{"compound": "ordered AlP0.75As0.25", "space_group": "R3m, No. 160", "system": "neutral Al self-interstitial (Al_i), 48-atom simulation cell", "method": "r²SCAN", "calculated widest gap near the Fermi level [eV]": 0.642, "calculated gap between filled and empty levels [eV]": 0.000}
{"compound": "Ti3Ta3Ru4Cu2", "space_group": "P-3m1, No. 164", "method": "PBE", "remark": "without LO-TO splitting", "top optical phonon [cm-1]": 237}
{"compound": "HfSnTe3S", "space_group": "Pm", "system": "sheet, 2 layers", "method": "LDA+SOC", "remark": "doubtful", "density of states within about 0.2 eV of the Fermi level [states/eV per atom]": 0.285}
{"compound": "FeCo2", "space_group": "P-3m1", "system": "(0001) surface, 12.3 Å film", "method": "MEAM (force field)", "surface energy [J/m2]": 1.91}
{"compound": "NaCl-type calcium telluride", "method": "PBEsol", "shear modulus (Hill average) [GPa]": 25.38, "Young's modulus (Hill average) [GPa]": 63.01, "elastic constant C11 [GPa]": 94.15, "elastic constant C12 [GPa]": 13.86, "elastic constant C44 [GPa]": 18.51, "Poisson's ratio (Hill average)": 0.241}
{"compound": "Pd5Ni", "space_group": "P-3m1", "system": "(10-10) surface, 9.6 Å film", "method": "WC", "net moment [μB/atom]": 0.41}
{"compound": "TiTaCN", "space_group": "R3m, No. 160", "method": "r²SCAN", "lattice constant a [Å]": 3.080, "lattice constant c [Å]": 15.19}
{"compound": "Au9HgSn2", "space_group": "C2, No. 5", "method": "PBE+D3(BJ)", "remark": "doubtful: it includes the strain energy of another functional's geometry", "energy of formation [eV/atom]": 0.00}
{"compound": "In2GaSbAs2", "space_group": "P3m1", "method": "PBEsol", "volume [Å³/atom]": 28.5}
{"compound": "K3SbS4 (potassium thioantimonate)", "space_group": "I-43m, No. 217", "system": "(001) surface plane, slab thickness = 11.5 Å", "method": "PBEsol", "surface energy [J/m2]": 0.25}
{"compound": "FeNiB2", "space_group": "P21/m", "system": "(010) surface, 6.0 Å film", "method": "PET-OMat-S (machine-learned potential)", "surface energy [J/m2]": 2.81}
{"compound": "HfO2 (hafnium dioxide)", "space_group": "P42/nmc, No. 137", "system": "neutral vacant O site (Vac_O), 48-atom simulation cell", "method": "PBEsol", "largest shift of a host atom [Å]": 0.251}
{"compound": "Sc2VN3", "system": "(10-10) film, about 8 Å thick ({211} on the underlying cubic axes), with In for the outermost Sc", "method": "r²SCAN", "net moment [μB/atom]": 0.13}
{"compound": "rock-salt TiC", "space_group": "Fm-3m", "system": "(001) surface, 10.7 Å film", "experiment": "TiC (Fm-3m): mean surface energy = 1.19 J/m² (polycrystal)", "method": "revPBE", "remark": "doubtful: it includes the strain energy of another functional's geometry", "surface energy [J/m2]": 1.47}
{"compound": "C54-titanium disilicide", "system": "neutral vacant Si site (Vac_Si), biaxially strained by -3% in the (010) plane, supercell of 36 atoms, silicon-rich", "method": "r²SCAN", "remark": "doubtful: it includes the strain energy of another functional's geometry", "defect formation energy [eV]": 2.35}
{"compound": "Si4GeC3", "space_group": "P-43m", "method": "LDA", "energy of mixing from SiGe and SiC in the F-43m structure [meV/atom]": 392.9}
{"compound": "Zr3NbN4", "space_group": "Cmmm, No. 65", "method": "PBEsol", "density of states within about 0.4 eV of the Fermi level [states/eV per atom]": 0.354}
{"compound": "Li5Al4", "space_group": "P-3m1, No. 164", "method": "PBE", "density of states within about 0.2 eV of the Fermi level [states/eV per atom]": 0.145}
{"compound": "TiMoN(100)", "space_group": "I-4m2, No. 119", "system": "slab thickness = 6.4 Å", "method": "PBE", "surface energy [J/m2]": 1.82}
{"compound": "Li2HfF6 (lithium hexafluorohafnate)", "space_group": "P-31m, No. 162", "experiment": "a = 4.969, c = 4.637 Å (Li2ZrF6 type)", "method": "PBEsol", "lattice constant a [Å]": 4.952, "lattice constant c [Å]": 4.605, "density [g/cm³]": 5.201, "mean distance to the nearest neighbour [Å]": 2.003, "shortest distance between two atoms [Å]": 2.000}
{"compound": "TiO2", "space_group": "P42/nmc", "experiment": "TiO2 (TiO2(B)): band gap = 3.0 eV (n-type)", "method": "revPBE", "calculated band gap [eV]": 2.37}
{"compound": "Hg2ZnSTe2", "space_group": "Imm2, No. 44", "method": "PBEsol", "lowest optical phonon at the zone centre (negative if imaginary) [cm⁻¹]": 14.49}
{"compound": "CoNiGeSi(010)", "space_group": "Pmc21, No. 26", "system": "slab thickness = 17.5 Å", "method": "r²SCAN", "surface energy [J/m2]": 2.16}
{"compound": "ordered Ge0.1Si0.9", "space_group": "Cm, No. 8", "system": "Si-site B (B_Si) (site 3 of 9), site fraction 1/27", "method": "r²SCAN", "lattice constant a [Å]": 6.638, "lattice constant b [Å]": 3.834, "lattice constant c [Å]": 15.71, "mean distance from the doped site to its 4 nearest neighbours [Å]": 2.104, "change in volume per atom [%]": -2.753}
{"compound": "Si2GeN4", "space_group": "P1, No. 1", "system": "Ge-site Sb (Sb_Ge) (site 2 of 4), site fraction 1/4", "method": "r²SCAN", "net spin moment of the cell [μB]": 1, "largest spin moment on one atom [μB]": 0.245}
{"compound": "Mg2Ir5CoB2", "space_group": "P4/mbm, No. 127", "method": "r2SCAN+rVV10", "density of states within about 0.4 eV of the Fermi level [states/eV per atom]": 0.407, "spin polarisation near the Fermi level [%]": -26.69, "largest spin moment on one atom [μB]": 2.245}
{"compound": "Mo2CuAl5", "space_group": "P4/mmm, No. 123", "system": "neutral Al-on-Mo antisite (Al_Mo) (next to 12 Al), 32-atom simulation cell", "method": "PBE", "mean outward shift of the defect site's first shell of neighbours [Å]": 0.035, "largest shift of a host atom [Å]": 0.156}
{"compound": "GeC (germanium carbide)", "space_group": "R-3m, No. 166", "system": "(11-20) surface plane, slab thickness = 6.5 Å", "method": "PBEsol", "work function [eV]": 4.70}
{"compound": "GaAlNP", "space_group": "P3m1", "system": "As substituting for P (next to 1 Al and 3 Ga), under -1% of biaxial strain in the (0001) plane (on the ordered crystal's own axes), 1 in 8", "method": "HSE06", "calculated gap between filled and empty levels [eV]": 0.144}
{"compound": "ordered GaSe0.5S0.5", "space_group": "P63mc, No. 186", "system": "isolated sheet, 1L nanosheet", "method": "PBE+D3", "remark": "doubtful", "electron affinity [eV]": 3.32}
{"compound": "RbNaLi2O2", "space_group": "Pmn21, No. 31", "method": "SevenNet-0 (machine-learned potential)", "shear modulus (Hill average) [GPa]": 15.42, "Young's modulus (Hill average) [GPa]": 39.26, "highest zone-centre vibration of the computed cell [cm⁻¹]": 746.4, "Poisson's ratio (Hill average)": 0.273, "longitudinal speed of sound in a polycrystal [km/s]": 4.438, "transverse speed of sound in a polycrystal [km/s]": 2.479}
{"compound": "NaSrP(10-10)", "space_group": "P-62m, No. 189", "system": "slab thickness = 6.7 Å", "method": "PBEsol", "electron affinity [eV]": 2.47}